Computed values

DFT (r2SCAN) predicts that calcium iridium phosphide (Ca₄Ir₈P₇) [P2₁/m] has an interband ε2 (3 eV) of 11 and an interband ε2 (5 eV) of 8.0.

DFT (r2SCAN) predicts that Sc4Ni2CuZn [R-3m] has an interband ε2 (3 eV) of 9.5 and an interband ε2 (5 eV) of 6.9.

DFT (r2SCAN) predicts that barium ruthenium boride (BaRu₄B₄) [P4₂/n] has an interband ε2 (3 eV) of 17 and an interband ε2 (5 eV) of 9.5.

DFT (r2SCAN) gives Pd3Ge [Immm] an interband ε2 (0.5 eV) of 44, an interband ε2 (0.75 eV) of 21, an interband ε2 (1 eV) of 27, an interband ε2 (1.25 eV) of 27, an interband ε2 (1.5 eV) of 22 and an interband ε2 (2 eV) of 12.

DFT (r2SCAN) predicts that intermetallic LaMg₉Rh₃ [C2/m] has an interband ε2 (3 eV) of 8.9 and an interband ε2 (5 eV) of 4.4.

DFT (r2SCAN) gives Zr₂CBi [P6₃/mmc] an interband ε2 (0.5 eV) of 41, an interband ε2 (0.75 eV) of 32, an interband ε2 (1 eV) of 26, an interband ε2 (1.25 eV) of 25, an interband ε2 (1.5 eV) of 22 and an interband ε2 (2 eV) of 16.

DFT (r2SCAN) predicts that intermetallic YNiRuGa₂ [I4̄m2] has an interband ε2 (3 eV) of 9.5 and an interband ε2 (5 eV) of 6.1.

DFT (r2SCAN) gives palladium gold arsenide (Pd₅AuAs₂) [Immm] an interband ε2 (3 eV) of 11 and an interband ε2 (5 eV) of 6.7.

DFT (r2SCAN) gives intermetallic SrPd₆Ag₆ [Immm] an interband ε2 (3 eV) of 9.7 and an interband ε2 (5 eV) of 4.5.

DFT (r2SCAN) predicts that intermetallic YIrGa₅ [P4/mmm] has an interband ε2 (0.5 eV) of 43, an interband ε2 (0.75 eV) of 37, an interband ε2 (1 eV) of 33, an interband ε2 (1.25 eV) of 26, an interband ε2 (1.5 eV) of 22 and an interband ε2 (2 eV) of 22.

DFT (r2SCAN) gives Y3Rh9Sn3Ge2 [P-62m] an interband ε2 (3 eV) of 13 and an interband ε2 (5 eV) of 11.

DFT (r2SCAN) gives Ba6Mg5Ag [Cmmm] an interband ε2 (0.5 eV) of 40, an interband ε2 (0.75 eV) of 28, an interband ε2 (1 eV) of 19, an interband ε2 (1.25 eV) of 10, an interband ε2 (1.5 eV) of 7.9 and an interband ε2 (2 eV) of 12.

DFT (r2SCAN) predicts that Ta2MnCo9 [P4/mmm] has an interband ε2 (3 eV) of 23 and an interband ε2 (5 eV) of 8.2.

DFT (r2SCAN) gives calcium platinum oxide (CaPt₂O₄) [P4₂/mmc] an interband ε2 (0.5 eV) of 46, an interband ε2 (0.75 eV) of 39, an interband ε2 (1 eV) of 12, an interband ε2 (1.25 eV) of 4.9, an interband ε2 (1.5 eV) of 2.9 and an interband ε2 (2 eV) of 2.7.

r2SCAN+rVV10 gives Sr4TlSb3O [I4/mcm] an interband ε2 (3 eV) of 10 and an interband ε2 (5 eV) of 5.5.

r2SCAN+rVV10 predicts that La₄S₂Br₃ [P3̄m1] has an interband ε2 (3 eV) of 3.2 and an interband ε2 (5 eV) of 1.4.

DFT (r2SCAN) gives Mn2Al [I4/mmm] an interband ε2 (0.5 eV) of 26, an interband ε2 (0.75 eV) of 34, an interband ε2 (1 eV) of 26, an interband ε2 (1.25 eV) of 24, an interband ε2 (1.5 eV) of 28 and an interband ε2 (2 eV) of 18.

DFT (r2SCAN) gives intermetallic Y₃MgNi₈ [R3m] an interband ε2 (3 eV) of 12 and an interband ε2 (5 eV) of 7.7.

DFT (r2SCAN) predicts that DyCr2Si2 [I4/mmm] has an interband ε2 (0.5 eV) of 8.3, an interband ε2 (0.75 eV) of 27, an interband ε2 (1 eV) of 24, an interband ε2 (1.25 eV) of 18, an interband ε2 (1.5 eV) of 12 and an interband ε2 (2 eV) of 29.

DFT (r2SCAN) gives intermetallic Cr₂Mn₃Ga [P4/mmm] an interband ε2 (0.5 eV) of 56, an interband ε2 (0.75 eV) of 39, an interband ε2 (1 eV) of 23, an interband ε2 (1.25 eV) of 21, an interband ε2 (1.5 eV) of 20 and an interband ε2 (2 eV) of 14.

DFT (r2SCAN) predicts that intermetallic Y₃TiGa₁₂ [P4/mmm] has an interband ε2 (0.5 eV) of 117, an interband ε2 (0.75 eV) of 48, an interband ε2 (1 eV) of 30, an interband ε2 (1.25 eV) of 29, an interband ε2 (1.5 eV) of 36 and an interband ε2 (2 eV) of 30.

DFT (r2SCAN) predicts that lanthanum iridium silicide (La₂IrSi₂) [C2/m] has an interband ε2 (0.5 eV) of 50, an interband ε2 (0.75 eV) of 34, an interband ε2 (1 eV) of 24, an interband ε2 (1.25 eV) of 20, an interband ε2 (1.5 eV) of 20 and an interband ε2 (2 eV) of 15.

DFT (r2SCAN) gives intermetallic Cu₄Au₄In [I4/m] an interband ε2 (3 eV) of 8.9 and an interband ε2 (5 eV) of 5.1.

DFT (r2SCAN) predicts that CuTiS3 [Pnma] has an interband ε2 (3 eV) of 6.2 and an interband ε2 (5 eV) of 5.7.